Computed values

At the r2SCAN+rVV10 with HSE06 band edges level, the Pt3Sn(111)/SrSnO3(001) interface shows an Ec − EF at the interface of 0.94 eV.
According to r2SCAN+rVV10 with HSE06 band edges, the TaB2(10-11) [P6/mmm]/ZrSe3(001) [P2_1/m] interface (remark: this method failed a lab check: a barrier's change between two metals on one substrate) has an Ec − EF at the interface of 0.23 eV and an EF − Ev at the interface of 0.71 eV.
According to r2SCAN with HSE06 band edges, the LaGa2/Ge(110) contact (remark: this method failed its lab check) has an Ec − EF at the interface of 0.45 eV and an EF − Ev at the interface of 0.20 eV.
According to r2SCAN+rVV10 with HSE06 band edges, the ZrS(001) [P4/nmm]/InPO4(011) [Cmcm] interface (remark: this method failed a lab check: a barrier's change between two metals on one substrate) has an Ec − EF at the interface of 0.93 eV and an EF − Ev at the interface of 3.60 eV.
At the r2SCAN+rVV10 with HSE06 band edges level, the MgAu(111) [Pm-3m]/BaNb2O6(021) [C222_1] interface (remark: this method failed a lab check: a barrier's change between two metals on one substrate) shows an Ec − EF at the interface of 0.25 eV and an EF − Ev at the interface of 4.09 eV.
According to r2SCAN+rVV10 with HSE06 band edges, the RuAl(110) [Pm-3m]/SiO2(100) [P4_12_12] interface (remark: this method failed a lab check: a barrier's change between two metals on one substrate) has an Ec − EF at the interface of 3.39 eV and an EF − Ev at the interface of 4.16 eV.
According to r2SCAN+rVV10 with HSE06 band edges, the ScAl3(110) [Pm-3m]/CaO(100) [Fm-3m] interface (remark: this method failed a lab check: a barrier's change between two metals on one substrate) has an Ec − EF at the interface of 1.40 eV and an EF − Ev at the interface of 3.91 eV.
According to r2SCAN with HSE06 band edges, the Cr/AlSb(001) contact (remark: this method failed a lab check: a barrier's change between two contacts on one III–V crystal; this method failed a lab check: a barrier's change between two nitrides or other such compounds on Si or Ge) has an Ec − EF at the interface of 1.07 eV and an EF − Ev at the interface of 0.50 eV.
At the r2SCAN+rVV10 with HSE06 band edges level, the Ti4O5(101) [I4/m]/MoSe2(0001) [P6_3/mmc] interface (remark: this method failed a lab check: a barrier's change between two metals on one substrate) shows an Ec − EF at the interface of 0.60 eV and an EF − Ev at the interface of 0.80 eV.
At the r2SCAN with HSE06 band edges level, YAs on AlGaSb2(001) (remark: this method failed a lab check: a barrier's change between two contacts on one III–V crystal; this method failed a lab check: a barrier's change between two nitrides or other such compounds on Si or Ge) shows an Ec − EF at the interface of 0.30 eV and an EF − Ev at the interface of 0.54 eV.
At the r2SCAN with HSE06 band edges level, the TiC/AlGaSb2(001) contact (remark: this method failed a lab check: a barrier's change between two contacts on one III–V crystal; this method failed a lab check: a barrier's change between two nitrides or other such compounds on Si or Ge) shows an Ec − EF at the interface of 0.36 eV and an EF − Ev at the interface of 0.49 eV.
According to r2SCAN+rVV10 with HSE06 band edges, the IrTe2/1L GeSe contact (remark: this method failed a lab check: a barrier's change between two contacts, against spectra) has an Ec − EF at the interface of 1.513 eV and an EF − Ev at the interface of 0.357 eV.
At the r2SCAN+rVV10 with HSE06 band edges level, the PdAs2(100) [Pa-3]/Ga2O3(100) [C2/m] interface (remark: this method failed a lab check: a barrier's change between two metals on one substrate) shows an Ec − EF at the interface of 0.58 eV and an EF − Ev at the interface of 3.59 eV.
According to r2SCAN with HSE06 band edges, the WIr3/H-terminated diamond(100) contact (remark: this method failed its lab check) has an Ec − EF at the interface of 4.87 eV and an EF − Ev at the interface of 0.43 eV.
At the r2SCAN+rVV10 with HSE06 band edges level, the VN(100) [Fm-3m]/PbTiO3(100) [P4mm] interface (remark: this method failed a lab check: a barrier's change between two metals on one substrate) shows an Ec − EF at the interface of 0.38 eV and an EF − Ev at the interface of 2.48 eV.
At the r2SCAN with HSE06 band edges level, the ScSb/ZnO(0001) contact (remark: this method failed its lab check) shows an Ec − EF at the interface of -1.02 eV and an EF − Ev at the interface of 3.51 eV.
According to r2SCAN+rVV10 with HSE06 band edges, the Mo(110)/rutile-type SiO2(110) interface has an Ec − EF at the interface of 4.03 eV. Experimentally, Mo on SiO2 (amorphous) has a Schottky barrier for electrons of 3.4 eV (film, 300 K, photoelectric threshold, metal into oxide, internal photoemission).
According to r2SCAN with HSE06 band edges, SrGe on SiGe(110) has an Ec − EF at the interface of 0.53 eV and an EF − Ev at the interface of 0.50 eV.
At the r2SCAN with HSE06 band edges level, the PtSn/AlGaN2(000-1) contact (remark: this method failed its lab check) shows an Ec − EF at the interface of 2.55 eV and an EF − Ev at the interface of 1.64 eV.
At the r2SCAN with HSE06 band edges level, the Nb3Te/AlGaN2(0001) contact (remark: this method failed its lab check) shows an Ec − EF at the interface of 1.30 eV and an EF − Ev at the interface of 2.88 eV.
According to r2SCAN with HSE06 band edges, TiN on GaSb(001) (remark: this method failed a lab check: a barrier's change between two contacts on one III–V crystal; this method failed a lab check: a barrier's change between two nitrides or other such compounds on Si or Ge) has an Ec − EF at the interface of 0.38 eV and an EF − Ev at the interface of 0.16 eV.
At the r2SCAN+rVV10 with HSE06 band edges level, Al(111) on NaF(110) (rock salt structure) shows an Ec − EF at the interface of 1.78 eV.
At the r2SCAN+rVV10 with HSE06 band edges level, the ZrSiTe/1L MoTe2 contact (remark: this method failed a lab check: a barrier's change between two contacts, against spectra) shows an Ec − EF at the interface of 1.169 eV and an EF − Ev at the interface of 0.207 eV.
According to r2SCAN+rVV10 with HSE06 band edges, Pm-3m HoMg(110) on P63/mmc BaAgSb(0001) (remark: this method failed a lab check: a barrier's change between two metals on one substrate; 4f levels left out) has an Ec − EF at the interface of 0.74 eV and an EF − Ev at the interface of -0.39 eV.
At the r2SCAN with HSE06 band edges level, Zr2Pd on AlAs(110) (remark: this method failed its lab check) shows an Ec − EF at the interface of 0.53 eV and an EF − Ev at the interface of 1.46 eV.
At the r2SCAN+rVV10 with HSE06 band edges level, P4/mmm BaNb7O9(001) on Pnma Sb2Se3(100) (remark: this method failed a lab check: a barrier's change between two metals on one substrate) shows an Ec − EF at the interface of 0.03 eV and an EF − Ev at the interface of 1.31 eV.
According to r2SCAN+rVV10 with HSE06 band edges, the LaH2(111) [Fm-3m]/Sr4As2O(001) [I4/mmm] interface (remark: this method failed a lab check: a barrier's change between two metals on one substrate) has an Ec − EF at the interface of -0.13 eV and an EF − Ev at the interface of 1.88 eV.
At the r2SCAN+rVV10 with HSE06 band edges level, the ZrTe3(001) [P2_1/m]/ScAlO3(100) [Pnma] interface (remark: this method failed a lab check: a barrier's change between two metals on one substrate) shows an Ec − EF at the interface of 4.08 eV and an EF − Ev at the interface of 2.45 eV.
According to r2SCAN+rVV10 with HSE06 band edges, the YSi2(001) [I4_1/amd]/InGa3N4(010) [Cm] [wurtzite (11-20)] interface (remark: this method failed a lab check: a barrier's change between two metals on one substrate) has an Ec − EF at the interface of 0.16 eV and an EF − Ev at the interface of 2.02 eV.
According to r2SCAN with HSE06 band edges, Zr5Si3 on Si(110), with segregated H (remark: this method failed its lab check) has an Ec − EF at the interface of 0.34 eV and an EF − Ev at the interface of 0.78 eV.
At the r2SCAN+rVV10 with HSE06 band edges level, the Au(001)/WO3(010) interface shows an Ec − EF at the interface of 0.24 eV.
According to r2SCAN+rVV10 with HSE06 band edges, the Pb(111)/CaCO3(10−14) interface has an Ec − EF at the interface of 3.43 eV.